Calculated properties

compound  symmetry  case  method  remark  result
Zr4N3  C2/m  neutral H interstitial, 42-atom cell, Zr-rich  SOGGA11  doubtful: it includes the strain energy of another functional's geometry  E_form -0.42 eV
Ga4AlAsSb4  R3m  Pb substituting for Al, 1 in 4  HSE06  -  substitution energy E_sub 1.57 eV
AsPTe3  C2/m  -  PET-MAD-S 1.6+D3(BJ) (machine-learned potential)  -  compression modulus 36 GPa
MgCdHg3S5  R3m  (11-20) surface, 6.2 Å film  HSE06  -  E_surf 0.35 J/m2
K2MnSe2  Ibam  -  PBEsol+DMFT  not the ground state  largest persistent d-electron local moment in the paramagnet 4.742 μ_B; largest instantaneous d-shell moment m_inst 4.769 μ_B
MnSe  P4/nmm  -  LDA  -  near-Fermi-level density of states (DOS, window half-width ≈ 0.4 eV) 0.060 states/eV per atom; largest local spin magnetic moment μ_spin 4.096 μ_B
KGaPo2(1 0 1) surface  I4/mcm  film thickness 11.0 Å  HSE06  -  mean nearest-neighbour distance 2.904 angstrom; vertical distance between the film's topmost and bottommost nuclei 9.837 angstrom; minimum interatomic distance 2.554 angstrom
Rb2PdPtO4  Pm  neutral missing rubidium atom (next to 6 O and 3 Pt), supercell of 32 atoms  r2SCAN  doubtful: the average over energy may be far from the value at the Fermi level itself, and can even change the other way  near-Fermi-level density of states (DOS, window half-width ≈ 0.4 eV) 0.749 states/eV per atom
Lu4Ru7Ge6  Im-3m  neutral ruthenium antisite on the lutetium site, pure-element reservoirs, 34-atom supercell  r2SCAN  -  E_form 3.12 eV
La2MnZnN  P4/mmm  -  PBEsol+DMFT  -  largest persistent d-electron local moment in the paramagnet 3.465 μ_B; largest instantaneous d-shell moment m_inst 3.653 μ_B
Al4B2As3Sb3  Cm  -  PBEsol  -  calculated energy gap between occupied and unoccupied states 0.159 eV
SrLa2Bi9  P4/mmm  Mg substituting for Bi (site 2 of 4), 1 in 18  PBEsol  -  substitution energy E_sub 0.04 eV
ordered Sn0.5Ge3.5C  I-4m2  -  PBEsol  without LO-TO splitting  top zone-centre optical mode 494 cm^-1
GdNiAl(10-10) surface  P-62m  film thickness 5.9 Å  r2SCAN  -  near-Fermi-level density of states (DOS, window half-width ≈ 0.2 eV) 0.759 states/eV per atom; spin polarisation near the Fermi level 20.15 %; largest local spin magnetic moment μ_spin 7.202 μ_B
In6P4AsSb  C2  neutral missing phosphorus atom (site 3 of 4), supercell of 36 atoms  r2SCAN  -  mean radial shift ⟨Δr⟩ of the defect's first neighbours (negative if inward) -0.197 angstrom; maximum host-atom displacement Δr_max 0.375 angstrom
SrHfO3  Cmcm  scandium replacing strontium (8-fold site), 1 out of 8  r2SCAN  -  M_tot per cell 1 μ_B; largest local spin magnetic moment μ_spin 0.596 μ_B